Calculated properties

SrSiAs2 (space group I-42d), (110) surface, 10.1 Å slab / r²SCAN / computed E_g: 1.44 eV
TiHf3S4Se4 (space group Cm), sheet, layer number N = 1 / HSE03 / computed E_g: 0.89 eV
CuNb2CS2 (space group P3m1) / HSE / computed E_g: 0.00 eV
Cd3O2S (space group Cc) / HSE / computed E_g: 1.15 eV
ZnPt4Hf2Mg (space group R-3m), (10-10) surface, 5.2 Å slab / HSE / computed E_g: 0.00 eV
ordered Mg0.5Zn0.5S (space group Pnma), (010) surface, 3.7 Å slab / r²SCAN (remark: doubtful: the cells may differ in a second way, such as a distortion that only some of them made, so their differences needn't come from the stated change) / computed E_g: 3.81 eV
Ni4Si (space group I4/m) / GGA-PBEsol / computed E_g: 0.00 eV
Ti2GeO6 (space group C2/c), (110) surface, 7.7 Å slab / r²SCAN / computed E_g: 4.07 eV